First-principles data

formula  case  functional  quadrupole coupling constant e²qQ/h of ⁷⁵As [MHz]  spin density integrated over the atom's Voronoi cell [electrons]
zincblende GaAs  Ga-on-As antisite defect neighboring Te incorporated on the As sublattice, charge 0, spin 1/2, about Cs symmetry, nucleus: As with 4 Ga at 2.45 to 2.46 Å, 4.1 Å from the atom with the most spin, mean of 2 alike  r²SCAN on HSE06 geometries  10.5  0.037